Calculated properties

a single Mo adatom on two layers of pseudomorphic Zn on Cu(111) by transition-state theory on RPBE with r2SCAN+rVV10's prefactor (remark: not checked against measurements; the adatom is metastable, as it's lower once it enters or rearranges the surface; functionals disagree on its spin; the added element's arrangement is assumed) => single-path hopping rate in the most favorable direction at 25 °C 18000 s⁻¹, single-path hopping rate in the most favorable direction at 100 °C 990000 s⁻¹, single-path hopping rate in the most favorable direction at 250 °C 9.9e+07 s⁻¹, single-path hopping rate in the most favorable direction at 400 °C 1.3e+09 s⁻¹
single Mo adatom on Pd-substituted Ru(0001) (Pd in 1/4 of the top layer) by transition-state theory on PBEsol with r2SCAN+rVV10's prefactor (remark: not checked against measurements; the added element's arrangement is assumed) => single-path hopping rate in the most favorable direction at 25 °C 9.1e-14 s⁻¹, single-path hopping rate in the most favorable direction at 100 °C 1.3e-08 s⁻¹, single-path hopping rate in the most favorable direction at 250 °C 0.0095 s⁻¹, single-path hopping rate in the most favorable direction at 400 °C 17 s⁻¹